Calculated properties

compound & symmetry & system & method & remark & result \\
\hline
CH$_{2}$NH$_{2}$(ads) → CH$_{2}$NH(ads) + H(ads) on the Mo(321) surface & - & - & r2SCAN+rVV10//rev-vdW-DF2 & not checked against measurements & reaction energy (each species adsorbed separately) -0.87 eV \\
α-cristobalite SiO2(101) with 4.9 single silanols per nm² & - & In atom (in C2H6InO3; bonded to 2 O and C, and to 2 O of the surface) of the adsorbed product of the step O-InMe2* + O3 → O-InMe(OOOMe)* (earlier: InMe3 binds at O-H and loses Me as CH4), coverage 0.61 per nm² & r2SCAN ΔSCF on r2SCAN+rVV10 geometries & its lab check passed, but had no case like this; its calibration, in a metal, may not carry over; the product may have lower forms & core-level In 3d5/2 binding energy (from the vacuum level of the adsorbate-free surface, calibrated to one measured line) 450.99 eV \\
low-density amorphous structure of InGaZnO$_{4}$ at 5.53 grams per cubic centimetre & - & O atom (bonded to 1 In, 1 Ga and 1 Zn; 3.53 Å from the defect) at an O vacancy (charge +2; the missing O was bonded to 2 In, 1 Ga and 1 Zn; nearest metals Zn at 2.2 Å, In at 2.5 Å, In at 2.6 Å, Ga at 3.0 Å and Ga at 3.3 Å) & LAK on r2SCAN geometries & such values missed their lab check; a learned potential made the glass; includes a lasting rearrangement of the glass & quadrupole coupling C_Q of ¹⁷O 5.02 MHz \\
pair of neutral O and Fe atoms in vacuum & - & lowest state found, referenced to the free atoms & scalar-relativistic PBE0 & not checked against measurements & interaction energy (0.125 Å apart) 10136.5 eV; interaction energy (0.15 Å apart) 7348.6 eV; interaction energy (0.2 Å apart) 4178.1 eV; interaction energy (0.25 Å apart) 2579.1 eV; interaction energy (0.3 Å apart) 1706.8 eV; interaction energy (0.35 Å apart) 1189.5 eV \\
AlN & - & As$_{\mathrm{Al}}$ defect, charge -2, atom: Al with 5 N at 1.93 to 2.08 Å, 4.6 Å from the defect & HSE06 ΔSCF on r2SCAN geometries & such values missed their lab check, which had only other elements & core-level Al 2p binding-energy shift (relative to the perfect crystal) -0.82 eV \\
TiN & Fm$\bar{3}$m & isolated 3.06 nm thick (111) slab, 25 atomic layers, Ti-terminated on both sides, T = 300 K, transport along [1$\bar{2}$1] & DFT-r2SCAN & not checked against measurements; magnetic here, unlike the bulk, perhaps spuriously & ballistic conductance per width (Fermi level shifted by -0.2 eV) 25.3 G₀/nm; ballistic conductance per width (Fermi level shifted by -0.1 eV) 26.7 G₀/nm; ballistic conductance per width (Fermi level shifted by +0.1 eV) 29.0 G₀/nm; ballistic conductance per width (Fermi level shifted by +0.2 eV) 30.5 G₀/nm \\
CH2 adsorbed on Rh(111) precovered with 6.0 CH3 per nm² & - & 1.01 nm² cell & rev-vdW-DF2 & the search may have missed a lower arrangement of the layer & shortest bond from adsorbate C to surface Rh 2.00 Å; shortest bond from adsorbate H to surface Rh 1.81 Å; longest C-H bond length within the adsorbate 1.21 Å \\
H-covered Si(110) surface, apart from the reacting sites & - & reaction Ge2H6(g) → GeH3* + GeH3* (dissociative adsorption) at two bonded surface atoms (bare Si and bare Si), cell cross-section 1.25 nm² parallel to the surface & transition-state theory on HSE06-D3(BJ)//r2SCAN+rVV10 with a CCSD(T) cluster correction & r2SCAN+rVV10 missed its lab check on barriers & log10 of the rate of crossing the barrier in s⁻¹ (from the gas at 1 Torr, per free site, 400 °C) 0.7; log10 of the rate of crossing the barrier in s⁻¹ (from the gas at 1 Torr, per free site, 600 °C) 1.0; log10 of the rate of crossing the barrier in s⁻¹ (from the gas at 1 Torr, per free site, 800 °C) 1.2; log10 of the rate of crossing the barrier in s⁻¹ (from the gas at 1 Torr, per free site, 1000 °C) 1.4; log10 of the rate constant of crossing the barrier in s⁻¹ (from the adsorbed state, 400 °C) 8.5; log10 of the rate constant of crossing the barrier in s⁻¹ (from the adsorbed state, 600 °C) 9.5 \\